First-principles data

r²SCAN gives monoclinic Eu$_2$MgMoO$_6$ [#12] a local magnetic moment on Eu of 6.49 μ_B and a local magnetic moment on Mo of 0.36 μ_B.

r²SCAN gives Ca4Pd2Zn3 [C2/m] a C$_{abs}$/V of a small sphere in water (400–700 nm) of 41 μm²/μm³ and a C$_{abs}$/V of a small sphere in water (700–1350 nm) of 4.8 μm²/μm³.

HSE06 gives Mg30NiCoO32 [P4/mmm] a computed bandgap of 4.73 eV.

r²SCAN predicts that PrCuCd [P-62m] has an interband ε$_2$ at 3 eV of 9.1 and an interband ε$_2$ at 5 eV of 6.5.

r2SCAN+rVV10 predicts that orthorhombic BaLaCuSe$_3$ [#62] has a 44 component of the elastic stiffness tensor in Voigt notation of 36.3 GPa, a 55 component of the elastic stiffness tensor in Voigt notation of 20.6 GPa and a 66 component of the elastic stiffness tensor in Voigt notation of 28.0 GPa.

r²SCAN predicts that Li3Rh3GeO8 [R-3m] has an atomic volume of 9.9 Å³/atom.

r2SCAN+U gives orthorhombic MnRh$_2$IrO$_8$ [#65] (remark: metallic, and in good metals electrons carry most of the heat) a B/G of 2.49, a longitudinal sound velocity v$_L$ of 7.08 km s⁻¹, a S-wave velocity V$_S$ of 3.62 km s⁻¹, an average acoustic velocity of 4.06 km s⁻¹, a θ$_{Debye}$ of 557 K and a κ$_{ph}$,min of 1.7 W/m·K.

r2SCAN+rVV10 gives monoclinic Cs$_2$LiPa$_2$Se$_6$ [#12] a CBM effective mass of 7.30 m₀.